Simulation summary

formula & space group & case & functional & remark & result \\
\hline
trigonal HgZn$_{3}$S$_{4}$ & No. 156 & under biaxial strain of +2% in the (0001) plane & DFT (LDA) & - & directionally averaged hole effective mass (harmonic mean) 0.326 m₀ \\
tetragonal MgIn$_{2}$SiN$_{4}$ & No. 121 & under biaxial strain of +0.8% in the (001) plane & LAK & - & directionally averaged hole effective mass (harmonic mean) 0.979 m₀ \\
CO2 & P42/mnm & at 4 GPa & rVV10 & doubtful: two programs disagree under rVV10 & directionally averaged hole effective mass (harmonic mean) 2.129 m₀ \\
monoclinic TaNbI$_{6}$Br$_{2}$ & No. 5 & - & rVV10 & doubtful: the gap is so narrow that the bands may be inverted & directionally averaged hole effective mass (harmonic mean) 0.718 m₀ \\
orthorhombic arsenious sulfide & No. 62 & same cell size and shape as As$_{2}$Se$_{3}$ & r2SCAN+D3(BJ) & - & directionally averaged hole effective mass (harmonic mean) 1.622 m₀ \\
C2I4O2Pt2 & C2/c & - & r2SCAN+rVV10 & doubtful & directionally averaged hole effective mass (harmonic mean) 1.758 m₀ \\
trigonal In$_{2}$Al$_{4}$As$_{3}$P$_{3}$ & No. 156 & under biaxial strain of -1.5% in the (0001) plane & DFT-PBEsol & - & directionally averaged hole effective mass (harmonic mean) 0.246 m₀; total energy per atom referenced to zero strain 5.198 meV/atom; avg. in-plane stress (+ = tension) -2.409 GPa \\
orthorhombic Bi$_{2}$GeO$_{5}$ & No. 36 & uniaxial strain ε = -1.2% along [010] & DFT-PBEsol & - & directionally averaged hole effective mass (harmonic mean) 1.459 m₀; total energy per atom referenced to zero strain 0.693 meV/atom; uniaxial normal stress (compression negative) -1.189 GPa \\